r2SCAN run on Ba7Rh(BO3)6 (space group R-3, rhombohedral) finished: bulk modulus K = 71 GPa
r2SCAN run on NdCuSb2 (space group P4/nmm, tetragonal) finished: ω_p = 4.89 eV, r.m.s. Fermi speed = 8.40 ×10⁵ m/s, ρ·λ = 20.5 ×10⁻¹⁶ Ω m², minimum plasma energy ħω_p = 1.84 eV, maximum plasma energy ħω_p = 5.85 eV, resistivity–mean free path product along the best axis = 14.9 ×10⁻¹⁶ Ω m²